Computed values

Compound, Method, Remark, Highest occupied level relative to the bulk valence band maximum [eV], Lowest empty level relative to the bulk conduction band minimum [eV]
Σ33 (225)[1-10] symmetric tilt grain boundary in diamond-cubic Si, DFT-r2SCAN, "from thin grains and few k-points, so it can be tenths of an eV off", -0.08, 0.06